At the DFT (r2SCAN) level, Ac1 As1 O2 Ti1 (space group Cmcm) shows an electrons per atom (filled shells, As 4s) of 1.6, a band centre from the Fermi level (filled shells, As 4s) of -10.45 eV, an electrons per atom (filled shells, As 4p) of 3.7, a band centre from the Fermi level (filled shells, As 4p) of -2.25 eV, an electrons per atom (filled shells, O 2p) of 4.7 and a band centre from the Fermi level (filled shells, O 2p) of -3.93 eV.

According to r²SCAN+rVV10, Al2 Cl8 Rb1 Tl1 (space group R-3) has an electrons per atom (filled shells, Rb 4p) of 6.0, a band centre from the valence band top (filled shells, Rb 4p) of -8.58 eV, an electrons per atom (filled shells, Tl 6s) of 2.0, a band centre from the valence band top (filled shells, Tl 6s) of -2.43 eV, an electrons per atom (filled shells, Tl 6p) of 0.6 and an electrons per atom (filled shells, Al 3p) of 1.5.

At the r²SCAN+rVV10 level, Br6 Ca1 Pb1 Tl2 (space group P21/c) shows an electrons per atom (filled shells, Tl 6s) of 2.0, a band centre from the valence band top (filled shells, Tl 6s) of -3.23 eV, an electrons per atom (filled shells, Tl 6p) of 0.8, an electrons per atom (filled shells, Pb 6s) of 2.0, a band centre from the valence band top (filled shells, Pb 6s) of -6.31 eV and an electrons per atom (filled shells, Pb 6p) of 1.3.

At the r²SCAN+U level, Ni1 O3 Rb3 (space group C2/m) shows an electrons per atom (filled shells, Rb 4p) of 5.9, a band centre from the valence band top (filled shells, Rb 4p) of -10.76 eV, an electrons per atom (filled shells, Ni 3d) of 8.0, a band centre from the valence band top (filled shells, Ni 3d) of -3.93 eV, an electrons per atom (filled shells, O 2p) of 5.2 and a band centre from the valence band top (filled shells, O 2p) of -1.72 eV.

According to r²SCAN+rVV10, Sr6As2PCl3 (space group C2/m) has an electrons per atom (filled shells, Cl 3p) of 5.8 and a band centre from the valence band top (filled shells, Cl 3p) of -5.05 eV.

According to DFT (r2SCAN), Bi2 O8 Pu1 Tl1 (space group C2/m) has an electrons per atom (filled shells, O 2p) of 4.7 and a band centre from the valence band top (filled shells, O 2p) of -3.13 eV.

According to DFT (r2SCAN), Cu1 Pt5 (space group Cmmm) has an electrons per atom (filled shells, Pt 5d) of 9.0, a band centre from the Fermi level (filled shells, Pt 5d) of -3.39 eV, an electrons per atom (filled shells, Cu 3d) of 9.7 and a band centre from the Fermi level (filled shells, Cu 3d) of -2.18 eV.

According to DFT (r2SCAN), Al2 Pr5 Ru3 (space group I213) has an electrons per atom (filled shells, Pr 5d) of 2.2, a band centre from the Fermi level (filled shells, Pr 5d) of -1.92 eV, an electrons per atom (filled shells, Ru 4d) of 7.5, a band centre from the Fermi level (filled shells, Ru 4d) of -1.91 eV, an electrons per atom (filled shells, Al 3p) of 2.0 and a band centre from the Fermi level (filled shells, Al 3p) of -2.25 eV.